Computed values

formula & space group & system & functional & result \\
\hline
AuNi4La2Si3 & P-4m2, #115 & 197Au Mössbauer parameters & r²SCAN & quadrupole splitting (Au) 1.89 mm/s; field gradient Vzz (Au) 17.8 ×10²¹ V/m²; field gradient's asymmetry (Au) 0.00 \\
Co2Ni3Ir & Cmmm & - & r²SCAN + SOC & orbital moments (spins along b, Ir) 0.140 μB; orbital moments (spins along c, Ir) 0.151 μB \\